Simulation summary

r²SCAN predicts that Na2S2O6·2H2O (Pnma) has an electron occupation of the 1s subshell per hydrogen atom of 0.4, a normalized first moment of the occupied H 1s projected density of states about the VBM of -6.14 eV, an electron occupation of the 3p subshell per sulfur atom of 1.8, a normalized first moment of the occupied S 3p projected density of states about the VBM of -6.13 eV, an electron occupation of the 2p subshell per oxygen atom of 4.9 and a normalized first moment of the occupied O 2p projected density of states about the VBM of -2.64 eV.

r2SCAN+rVV10 gives BiCuSnTe3 (P2_1/m, #11) an electron occupation of the 6s subshell per bismuth atom of 2.0, a Bi 6s-band center vs. EF (occupied states) of -11.45 eV, an electron occupation of the 6p subshell per bismuth atom of 2.6, an electron occupation of the 3d subshell per copper atom of 9.8, a Cu 3d-band center vs. EF (occupied states) of -2.60 eV and an electron occupation of the 5s subshell per tin atom of 1.9.

r²SCAN gives Al3Ta2 (C2/m, #12) an electron occupation of the 5d subshell per tantalum atom of 4.2, a Ta 5d-band center vs. EF (occupied states) of -2.07 eV, an electron occupation of the 3p subshell per aluminum atom of 2.2 and an Al 3p-band center vs. EF (occupied states) of -3.54 eV.

r²SCAN gives Ba2Pd6InB (R-3m) an electron occupation of the 5p subshell per indium atom of 2.3, an In 5p-band center vs. EF (occupied states) of -2.51 eV, an electron occupation of the 2p subshell per boron atom of 2.5 and a B 2p-band center vs. EF (occupied states) of -4.17 eV.

r²SCAN gives LaHfSn3 (P63/mmc) an electron occupation of the 5d subshell per lanthanum atom of 2.0, a La 5d-band center vs. EF (occupied states) of -2.58 eV, an electron occupation of the 4f subshell per lanthanum atom of 0.2, a La 4f-band center vs. EF (occupied states) of -1.27 eV, an electron occupation of the 5d subshell per hafnium atom of 3.3 and a Hf 5d-band center vs. EF (occupied states) of -2.20 eV.

r²SCAN gives PdSi2Ti2 (C2/m, #12) an electron occupation of the 3d subshell per titanium atom of 2.9, a Ti 3d-band center vs. EF (occupied states) of -1.76 eV, an electron occupation of the 4d subshell per palladium atom of 9.2, a Pd 4d-band center vs. EF (occupied states) of -4.55 eV, an electron occupation of the 3p subshell per silicon atom of 3.1 and a Si 3p-band center vs. EF (occupied states) of -3.78 eV.

r2SCAN+rVV10 gives C21H16NOP (P-1, #2) an electron occupation of the 2p subshell per carbon atom of 2.8, a normalized first moment of the occupied C 2p projected density of states about the VBM of -4.91 eV, an electron occupation of the 1s subshell per hydrogen atom of 0.7, a normalized first moment of the occupied H 1s projected density of states about the VBM of -6.06 eV, an electron occupation of the 3p subshell per phosphorus atom of 2.8 and a normalized first moment of the occupied P 3p projected density of states about the VBM of -2.81 eV.

r2SCAN+U gives CeCl6InTl2 (P2_1/c, #14) an electron occupation of the 6s subshell per thallium atom of 1.9, a normalized first moment of the occupied Tl 6s projected density of states about the VBM of -4.28 eV, an electron occupation of the 6p subshell per thallium atom of 0.7, an electron occupation of the 5d subshell per cerium atom of 1.5, an electron occupation of the 4f subshell per cerium atom of 1.2 and a normalized first moment of the occupied Ce 4f projected density of states about the VBM of -0.17 eV.

r²SCAN gives Ag2In2LaSc2 (R-3m, #166) an electron occupation of the 5d subshell per lanthanum atom of 1.9, a La 5d-band center vs. EF (occupied states) of -1.53 eV, an electron occupation of the 4f subshell per lanthanum atom of 0.1, a La 4f-band center vs. EF (occupied states) of -0.71 eV, an electron occupation of the 3d subshell per scandium atom of 1.8 and a Sc 3d-band center vs. EF (occupied states) of -1.47 eV.

r²SCAN predicts that Au4MnZn5 (P4/mmm, #123) has an electron occupation of the 3d subshell per manganese atom of 5.7, a Mn 3d-band center vs. EF (occupied states) of -3.44 eV, an electron occupation of the 5d subshell per gold atom of 9.8, an Au 5d-band center vs. EF (occupied states) of -5.19 eV, an electron occupation of the 3d subshell per zinc atom of 10 and a Zn 3d-band center vs. EF (occupied states) of -7.90 eV.

r²SCAN predicts that LaRuGa3 (Pm-3m) has an electron occupation of the 5d subshell per lanthanum atom of 2.3, a La 5d-band center vs. EF (occupied states) of -2.63 eV, an electron occupation of the 4f subshell per lanthanum atom of 0.2, a La 4f-band center vs. EF (occupied states) of -1.83 eV, an electron occupation of the 4d subshell per ruthenium atom of 7.5 and a Ru 4d-band center vs. EF (occupied states) of -3.34 eV.

r²SCAN predicts that CoMg2Si2 (C2/m, #12) has an electron occupation of the 3d subshell per cobalt atom of 8.2, a Co 3d-band center vs. EF (occupied states) of -1.95 eV, an electron occupation of the 3p subshell per silicon atom of 3.6 and a Si 3p-band center vs. EF (occupied states) of -3.56 eV.